We ran DFT (LDA) on Al₂CoCu (Fm3̄m) and found that its V/N is 11.6 Å3/atom.